Simulation summary

Calculations on a surface Rh atom (bonded to 9 Rh, and to Si and Br of the adsorbate; 0.2 Å above the adsorbate-free surface's top heavy atom) beside reacted SiBr4 (split into BrSi (on Rh) and 3 × Br (on Rh)) on bare Rh(111) (coverage 1.01 per nm²) with r2SCAN+rVV10 (remark: other products may be lower) yield a smallest bond length d(Rh–Rh) of 2.71 angstrom, a longest Rh-Rh bond distance of 2.79 angstrom, a Rh–Si bond length to the adsorbate of 2.34 angstrom and a Rh–Br bond length to the adsorbate of 2.55 angstrom.